DFT-PBEsol gives an ordered alloy with Sc substituting for 1 of 16 Ru atoms in ruthenium metal [P6₃/mmc] (neutral Ru15Sc cell of symmetry P-6m2, in tension along [0001], other stresses relaxed) a Cauchy stress at 13.6% tensile strain of 33.9 GPa, a Cauchy stress at 15% tensile strain of 33.8 GPa and a Cauchy stress at 17.5% tensile strain of 33.1 GPa.